Calculated properties

Ru4RhPt3(110) surface (#99), 7.6 Å film | DFT-PBEsol | density of states N(E) averaged over approximately EF ± 0.2 eV 1.346 states/eV per atom
CaPS3, point defect C_P in a sheet, 1 in 6 | DFT (r2SCAN) (remark: doubtful: the cell's symmetry or starting geometry may have kept it from a lower structure) | largest single-site spin moment (m_max) 0.191 μB
Ga4Al2N5P (#8), point defect V_Ga^{×} (site 1 of 4), 36-atom cell | DFT (r2SCAN) | largest single-site spin moment (m_max) 0.483 μB
In2GaAl2N5 (#119), point defect V_N^{×} (next to 2 Al and 2 In), 50-atom cell, from the pure elements | PET-MAD-S 1.6 (machine-learned potential) | formation enthalpy 2.20 eV
silicon(IV) oxide (#19), point defect Be_Si (site 2 of 2), 12.5% Be | DD-r2SCANH | calculated largest gap near EF 4.444 eV | calculated HOMO-LUMO gap 3.790 eV | total magnetization of the cell 2 μB | largest single-site spin moment (m_max) 0.676 μB [measured: undoped SiO2 (phase not stated): band gap = 9.0 eV (indirect)]
ScHfAl4 (F-43m), neutral Hf vacancy, 48-atom cell, from the pure elements | BEEF-vdW (remark: doubtful: it includes the strain energy of another functional's geometry) | formation enthalpy 2.57 eV
Ag2Te2S (#12) | PET-OMAD-S (machine-learned potential) | Voigt–Reuss–Hill shear modulus 9.25 GPa | Young's modulus E in the Hill approximation 26.16 GPa | isotropic Poisson ratio (VRH) 0.414 | vL (polycrystal) 3.149 km/s | polycrystalline shear wave velocity 1.203 km/s | θD from the mean sound velocity 136.9 K
ZrTa5Nb4 (P4/mmm) | PET-MAD-S 1.6 (machine-learned potential) | lowest Γ-point phonon frequency excluding acoustic modes (imaginary reported as negative) 34.66 cm-1